Simulation summary

AlN(0001) with three NH$_2$ and one NH$_3$ per four surface Al atoms (one adsorbate on each), band of the Al-N stretch of NH3 bonded to Al (mixed with the motion of the slab's own bonds; wag of NH2 bonded to Al; 4 modes per cell), 1.0 nm² cell by rev-vdW-DF2 (remark: the slab has an unscreened polarization field) -> harmonic wavenumber (intensity-weighted mean) 570 cm-1
reaction Ir(EtCp)* + H* → Ir* + EtCpH* on Al/Ir-terminated IrAl(110), EtCpH: 1-ethylcyclopentadiene by rev-vdW-DF2 (remark: this method missed its lab check; a much lower path may exist; DFT didn't follow the whole path) -> activation barrier from the separately adsorbed reactants 2.12 eV
surface reaction Mo(NH$_2$)Cl$_2$(ads) → MoCl$_2$(ads) + NH$_2$(ads) on Mo/N-terminated β-Mo$_2$N(001) by harmonic transition-state theory on RPBE//rev-vdW-DF2 -> log10 of the forward rate constant in s⁻¹ (200 °C) 6.0, log10 of the forward rate constant in s⁻¹ (300 °C) 7.2, log10 of the forward rate constant in s⁻¹ (400 °C) 8.1, log10 of the backward rate constant in s⁻¹ (300 °C, per site at unit coverages) 8.7
alpha-quartz SiO$_2$ (No. 154), H$_\text{i}$-P$_\text{Si}$ complex, charge -1, spin 1/2, about C1 symmetry, nucleus: H with 1 P at 1.44 Å, part of the defect, 1.44 Å from the atom with the most spin by DD-PBE0 on HSE06 geometries (remark: this charge is never the stable one) -> isotropic ¹H hyperfine coupling a 179 MHz, axial ¹H hyperfine coupling b (A∥ = a + 2b) 4.83 MHz, net spin on the atom (in its Voronoi cell) 0.131 electrons
chlorine substituting for oxygen in amorphous InGaZnO$_4$ with a low density of 5.24 g/cm³, at an O site originally bonded to Ga at 1.86 Å, Ga at 1.90 Å, Zn at 2.03 Å, Zn at 2.27 Å by HSE06 hybrid DFT (remark: a learned potential made the glass; not checked against measurements; one site in one model) -> reaction energy of filling the O vacancy (negative if favourable) (from ½Cl2, charge 0 when empty and +1 when filled, Fermi level at the conduction band minimum) -1.99 eV, reaction energy of filling the O vacancy (negative if favourable) (from ½Cl2, charge +2 when empty and +1 when filled, Fermi level at the conduction band minimum) -1.59 eV
β-ZrF4(100), reaction ZrI2* + 2 F* → Zr vacancy + ZrF2I2(g) at a top Zr atom (originally bonded to 6 F), 1.54 nm² cell by HSE06-D3(BJ)//r²SCAN+rVV10 (remark: not checked against measurements) -> desorption energy of the etch product 3.08 eV
gaseous GeHF2Cl, name: chlorodifluorogermane by PBE0-D3(BJ)//ωB97X-D3(BJ) -> vertical ionization energy 12.52 eV
Ga-O cleavage by HCl(aq) in a model of Ga silicate (cluster: [Ga(OH)$_3$-OSi(OH)$_3$]⁻), 3 further explicit waters, etchant at 1 mol/L, its parts already together, an alternative to the lowest path found, a path on which the metal first binds the new group by ωB97M-V/C-PCM//B3LYP-D4 (remark: this method missed its lab check; the vibrations don't confirm a saddle; the metal has fewer neighbors than in many solids, so may react far more easily than its film; the metal may hold too few waters; ωB97M-V's barriers on metals are below measured ones; forms with a further bridge, which can be much lower, were left out) -> Gibbs energy barrier at 25 °C (largest rise from the reactants or any minimum reached first) 50.3 kJ/mol
nitrogen adatom on the clean NiAl (110) surface, coverage 1.08 per nm² by r²SCAN+rVV10 (remark: a bond of the surface opens) -> deformation energy of the surface 0.58 eV, interaction energy of the deformed adsorbate and surface -5.90 eV, nonlocal dispersion term of the adsorption energy -0.11 eV, zero-point energy change on adsorption 0.09 eV, highest harmonic wavenumber of the adsorbate 670 cm-1
gaseous RhH(PF3)4⁺, doublet, cation of: hydridotetrakis(trifluorophosphine)rhodium by ωB97X-D3(BJ) -> lowest Hirshfeld spin population on one trifluorophosphine ligand 0.04, highest Hirshfeld spin population on one trifluorophosphine ligand 0.15
loss of one I atom from adsorbed NbI$_3$ to the surface, forming NbI$_2$* and I*, on Si-terminated NbSi$_2$(10$\bar{1}$2) by rev-vdW-DF2 (remark: this method puts whole depositions too far uphill; the surface itself rearranges) -> reaction energy (each species adsorbed separately) -0.28 eV
gas-phase electron-impact dissociative ionization e + ZrOF$_2$ → ZrOF⁺ + F + 2e by B2GP-PLYP-D3(BJ)//ωB97X-D3(BJ) (remark: not checked against measurements) -> thermochemical threshold energy at 0 K 13.63 eV
interstitial O in amorphous In-Zn-O with an In/Zn atomic ratio of 1/2, at a site where it rests at charge 0 as a peroxide ion, with O bonded to In at 2.18 Å, In at 2.23 Å, In at 2.32 Å, and O bonded to Zn at 2.02 Å, Zn at 2.05 Å, Zn at 2.27 Å by r2SCAN meta-GGA (remark: a learned potential made the glass; not checked against measurements, and a related check on crystals missed; one site in one model; includes a lasting rearrangement of the glass) -> transition level above valence band (0/-2) 0.36 eV
HCO adsorbed on the (010) surface of ScSi with mixed Sc/Si termination (lattice parameters c < a < b) by rev-vdW-DF2 (remark: the program warned about an electronic state) -> net Bader charge on the adsorbate -1.88 e, work function change on adsorption (one adsorbate per 1.16 nm²) 0.18 eV, highest harmonic wavenumber of the adsorbate 2840 cm-1
wurtzite AlN with Lu on 8.33% of the cation sites, (0001) film at +2% biaxial strain, one quasi-random Al44Lu4N48 cell, lowest unconstrained path found for polarization reversal in 48 formula units by r²SCAN+rVV10 (remark: not checked against measurements) -> switching barrier 71.3 meV per formula unit
amorphous Al2O3 with 7.2 OH per nm², trimethylgallium adsorbed on a full inhibitor layer of aniline (bound by aniline + OH* → C6H6N* + H2O; 4.5 per nm²), 1.11 nm² cell by transition-state theory on optB88-vdW//r²SCAN+rVV10 (remark: not checked against measurements; one patch of a glass that a learned potential made; the slab has a lower form; with estimated vibrations) -> log10 of the rate constant of molecular desorption in s⁻¹ (150 °C) 11.3, log10 of the rate constant of molecular desorption in s⁻¹ (250 °C) 12.2, log10 of the rate constant of molecular desorption in s⁻¹ (350 °C) 12.8